## Hf2VIn (P4/mmm), Ti_V defect, 1 out of 8
PBEsol results
density of electronic states g(E) within roughly 0.4 eV on either side of the Fermi level: 1.131 states/eV per atom

## HfZrV2Se8 (C2/m)
r2SCAN results
density of electronic states g(E) within roughly 0.4 eV on either side of the Fermi level: 0.421 states/eV per atom
maximum atom-resolved spin moment: 1.458 Bohr magnetons